Simulation summary

Compound; System; Theory; Remark; Result
a-SiO₂ slab with 4.1 surface OH per nm²; "reaction O-H* + Hf(NMe2)4 → O-Hf(NMe2)3* + HNMe2 (Hf(NMe2)4 = tetrakis(dimethylamido)hafnium) at a full inhibitor layer of 1,2,4-triazole (bound by triazole + OH* → C2H2N3* + H2O; 3.4 per nm²), at a gas pressure of 10 Pa, in a 1.45 nm² simulation cell"; transition-state theory on optB88-vdW//r²SCAN+rVV10; "not checked against measurements; a higher saddle may lie on the way; an unconfirmed saddle; one patch of a glass that a learned potential made; other bonds change too; the slab has a lower form; with estimated vibrations"; "common logarithm of the net per-site reaction rate in s⁻¹ at 150 °C, competition from other reactions ignored -3.7; common logarithm of the net per-site reaction rate in s⁻¹ at 250 °C, competition from other reactions ignored -3.9; common logarithm of the net per-site reaction rate in s⁻¹ at 350 °C, competition from other reactions ignored -4.0"
hydroxylated monoclinic ZrO2(-111), with 4.5 bridging OH per nm²; "reaction [C4H8O]H* + MoO2Cl2 → [C4H8O]MoO2Cl* + HCl at a full inhibitor layer of butanal (bound by butanal + H* → C4H9O*; 3.0 per nm²), 1.33 nm² cell, gas at 10 Pa"; transition-state theory on optB88-vdW//r²SCAN+rVV10; "not checked against measurements; with estimated vibrations"; "common logarithm of the net per-site reaction rate in s⁻¹ at 250 °C, competition from other reactions ignored 4.2; common logarithm of the net per-site reaction rate in s⁻¹ at 400 °C, competition from other reactions ignored 4.2; common logarithm of the net per-site reaction rate in s⁻¹ at 550 °C, competition from other reactions ignored 4.1"
amorphous HfO2 with 6.7 OH per nm²; "reaction O-H* + HfCl4 → O-HfCl3* + HCl at a full inhibitor layer of methanesulfonic acid (bound by MeSO3H + OH* → CH3SO3* + H2O; 4.2 per nm²), less one molecule per cell,, 1.19 nm² cell, gas at 10 Pa"; transition-state theory on ωB97M-V//r²SCAN+rVV10; "not checked against measurements; one patch of a glass that a learned potential made; the reference layer relaxed to a lower form; with estimated vibrations"; "common logarithm of the net per-site reaction rate in s⁻¹ at 150 °C, competition from other reactions ignored 3.6; common logarithm of the net per-site reaction rate in s⁻¹ at 250 °C, competition from other reactions ignored 4.1; common logarithm of the net per-site reaction rate in s⁻¹ at 350 °C, competition from other reactions ignored 3.8"
a-Al₂O₃ slab with 7.2 surface OH per nm²; "reaction [C5H7O2]* + Mo(C6H6)2 → [C5H7O2]Mo(C6H6)* + C6H6 at a full inhibitor layer of acetylacetone (enol) (bound by Hacac + OH* → C5H7O2* + H2O; 3.6 per nm²), at a gas pressure of 10 Pa, in a 1.11 nm² simulation cell"; transition-state theory on HSE06-D3(BJ)//r²SCAN+rVV10; "not checked against measurements; a structure isn't fully relaxed; from a constrained structure, not a true saddle; one patch of a glass that a learned potential made; the slab has a lower form; the top may be a constrained point on the way into the layer; the true top may be higher; with estimated vibrations"; "common logarithm of the net per-site reaction rate in s⁻¹ at 150 °C, competition from other reactions ignored -17.3; common logarithm of the net per-site reaction rate in s⁻¹ at 250 °C, competition from other reactions ignored -13.8; common logarithm of the net per-site reaction rate in s⁻¹ at 350 °C, competition from other reactions ignored -11.5"
bare ruthenium(0001); "reaction Ta(NMe2)5 → C10H29N5Ta* + H* (by C-H scission; Ta(NMe2)5 = pentakis(dimethylamido)tantalum) at a full inhibitor layer of aniline (bound by aniline → C6H6N* + ½ H2; 1.9 per nm²), less one molecule per cell,, at a gas pressure of 10 Pa, in a 1.57 nm² simulation cell"; transition-state theory on optB88-vdW//r²SCAN+rVV10; "not checked against measurements; assumes that the H is carried off; with estimated vibrations"; "common logarithm of the net per-site reaction rate in s⁻¹ at 150 °C, competition from other reactions ignored 4.1; common logarithm of the net per-site reaction rate in s⁻¹ at 250 °C, competition from other reactions ignored 2.9; common logarithm of the net per-site reaction rate in s⁻¹ at 350 °C, competition from other reactions ignored 1.5"
bare tungsten(110); "reaction HfI4 → HfI3* + I* at a full inhibitor layer of butylphosphonic acid (bound by BuPO3H2 → PC4H10O3* + ½ H2; 5.4 per nm²), at a gas pressure of 10 Pa, in a 1.48 nm² simulation cell"; transition-state theory on optB88-vdW//r²SCAN+rVV10; "not checked against measurements; from a constrained structure, not a true saddle; the final products' energy is unknown; with estimated vibrations"; "common logarithm of the net per-site reaction rate in s⁻¹ at 150 °C, competition from other reactions ignored -96.8; common logarithm of the net per-site reaction rate in s⁻¹ at 250 °C, competition from other reactions ignored -78.7; common logarithm of the net per-site reaction rate in s⁻¹ at 350 °C, competition from other reactions ignored -66.4"
a-Ta₂O₅ slab with 4.7 surface OH per nm²; "reaction O-[C3H9Si]* + HfCl4 → O-HfCl3* + [C3H9Si]Cl at a full inhibitor layer of (dimethylamino)trimethylsilane (bound by SiMe3(NMe2) + H* → SiC3H9* + C2H7N; 3.9 per nm²), less one molecule per cell,, at a gas pressure of 10 Pa, in a 1.27 nm² simulation cell"; transition-state theory on ωB97M-V//r²SCAN+rVV10; "not checked against measurements; one patch of a glass that a learned potential made; the slab has a lower form; with estimated vibrations"; "common logarithm of the net per-site reaction rate in s⁻¹ at 150 °C, competition from other reactions ignored -12.4; common logarithm of the net per-site reaction rate in s⁻¹ at 250 °C, competition from other reactions ignored -10.1; common logarithm of the net per-site reaction rate in s⁻¹ at 350 °C, competition from other reactions ignored -8.6"
amorphous Si3N4 with 4.3 NH2 and 4.3 NH per nm²; "reaction N-H* + HfCl4 → N-HfCl3* + HCl at a full inhibitor layer of benzenethiol (bound by PhSH + NH2* → C6H5S* + NH3; 3.4 per nm²), less one molecule per cell,, 1.16 nm² cell, gas at 10 Pa"; transition-state theory on ωB97M-V//r²SCAN+rVV10; "not checked against measurements; its edge-sharing tetrahedra may be unusually reactive; one patch of a glass that a learned potential made; the slab has a lower form; with estimated vibrations"; "common logarithm of the net per-site reaction rate in s⁻¹ at 150 °C, competition from other reactions ignored -5.4; common logarithm of the net per-site reaction rate in s⁻¹ at 250 °C, competition from other reactions ignored -2.3; common logarithm of the net per-site reaction rate in s⁻¹ at 350 °C, competition from other reactions ignored -2.0"
bare Cu(111); "reaction Hf(NMe2)4 → C8H23HfN4* + H* (by C-H scission; Hf(NMe2)4 = tetrakis(dimethylamido)hafnium) at a full inhibitor layer of butanethiol (bound by BuSH → C4H9S* + ½ H2; 6.1 per nm²), less one molecule per cell,, 1.48 nm² cell, gas at 10 Pa"; transition-state theory on rev-vdW-DF2//r²SCAN+rVV10; "not checked against measurements; a higher saddle may lie on the way; a product has no bond to the surface, and might desorb; with estimated vibrations"; "common logarithm of the net per-site reaction rate in s⁻¹ at 150 °C, competition from other reactions ignored -35.3; common logarithm of the net per-site reaction rate in s⁻¹ at 250 °C, competition from other reactions ignored -29.6; common logarithm of the net per-site reaction rate in s⁻¹ at 350 °C, competition from other reactions ignored -25.7"
bare TiN(100); "reaction Ru(EtCp)2 → C14H17Ru* + H* (by C-H scission, on the surface's metal atoms; Ru(EtCp)2 = bis(ethylcyclopentadienyl)ruthenium) at a full inhibitor layer of hexafluoroacetylacetone (enol) (bound by Hhfac → C5HO2F6* + ½ H2; 2.8 per nm²), 1.78 nm² cell, gas at 10 Pa"; transition-state theory on optB88-vdW//r²SCAN+rVV10; "not checked against measurements; from a constrained structure, not a true saddle; its electronic state is in doubt; the final products' energy is unknown; with estimated vibrations"; "common logarithm of the net per-site reaction rate in s⁻¹ at 150 °C, competition from other reactions ignored -31.8; common logarithm of the net per-site reaction rate in s⁻¹ at 250 °C, competition from other reactions ignored -25.9; common logarithm of the net per-site reaction rate in s⁻¹ at 350 °C, competition from other reactions ignored -21.9"
bare molybdenum(110); "reaction Mo(CO)6 → Mo(CO)5* + CO* at a full inhibitor layer of aniline (bound by aniline → C6H6N* + ½ H2; 2.6 per nm²), at a gas pressure of 10 Pa, in a 1.54 nm² simulation cell"; transition-state theory on optB88-vdW//r²SCAN+rVV10; "not checked against measurements; with estimated vibrations"; "common logarithm of the net per-site reaction rate in s⁻¹ at 150 °C, competition from other reactions ignored -13.8; common logarithm of the net per-site reaction rate in s⁻¹ at 250 °C, competition from other reactions ignored -11.8; common logarithm of the net per-site reaction rate in s⁻¹ at 350 °C, competition from other reactions ignored -10.6"
a-MoO₃ surface (4.1 OH nm⁻²) representing the native oxide of molybdenum; reaction O-H* + HfCp(OMe)3 → O-Hf(C5H5)(OMe)2* + MeOH (HfCp(OMe)3 = (cyclopentadienyl)trimethoxohafnium), at a gas pressure of 10 Pa, in a 1.46 nm² simulation cell; transition-state theory on HSE06-D3(BJ)//r²SCAN+rVV10; "r2SCAN+rVV10 missed its lab check on sticking probabilities; an upper limit; from a constrained structure, not a true saddle; includes a rearrangement of the surface; one patch of a glass that a learned potential made; with estimated vibrations"; "common logarithm of the net per-site reaction rate in s⁻¹ at 150 °C, competition from other reactions ignored 4.1; common logarithm of the net per-site reaction rate in s⁻¹ at 250 °C, competition from other reactions ignored 3.0; common logarithm of the net per-site reaction rate in s⁻¹ at 350 °C, competition from other reactions ignored 1.7; common logarithm of the net per-site reaction rate in s⁻¹ at 450 °C, competition from other reactions ignored 0.8"
AlN(0001) surface terminated by NH₂ on three quarters of the top Al and by NH₃ on the remaining quarter; "reaction N-H* + Hf(MeCp)2Me(OMe) → N-Hf(MeCp)2Me* + MeOH (with that N pulled off the surface, so that the unit has no bond to the surface; Hf(MeCp)2Me(OMe) = methoxo(methyl)bis(methylcyclopentadienyl)hafnium), at a gas pressure of 10 Pa, in a 1.00 nm² simulation cell"; transition-state theory on optB88-vdW//r²SCAN+rVV10; "r2SCAN+rVV10 missed its lab check on sticking probabilities; a higher saddle may lie on the way; a product has no bond to the surface, and might desorb; the polar slab has an unscreened field; with estimated vibrations"; "common logarithm of the net per-site reaction rate in s⁻¹ at 150 °C, competition from other reactions ignored -17.3; common logarithm of the net per-site reaction rate in s⁻¹ at 250 °C, competition from other reactions ignored -14.3; common logarithm of the net per-site reaction rate in s⁻¹ at 350 °C, competition from other reactions ignored -12.3; common logarithm of the net per-site reaction rate in s⁻¹ at 450 °C, competition from other reactions ignored -10.8"
a-TiO₂ slab with 4.1 surface OH per nm²; reaction O-H* + Hf(MeCp)2Me2 → O-Hf(MeCp)Me2* + MeCpH (Hf(MeCp)2Me2 = dimethylbis(methylcyclopentadienyl)hafnium), at a gas pressure of 10 Pa, in a 1.46 nm² simulation cell; transition-state theory on HSE06-D3(BJ)//r²SCAN+rVV10; "r2SCAN+rVV10 missed its lab check on sticking probabilities; an upper limit; one patch of a glass that a learned potential made; with estimated vibrations"; "common logarithm of the net per-site reaction rate in s⁻¹ at 150 °C, competition from other reactions ignored -1.2; common logarithm of the net per-site reaction rate in s⁻¹ at 250 °C, competition from other reactions ignored 0.6; common logarithm of the net per-site reaction rate in s⁻¹ at 350 °C, competition from other reactions ignored 0.2; common logarithm of the net per-site reaction rate in s⁻¹ at 450 °C, competition from other reactions ignored -0.1"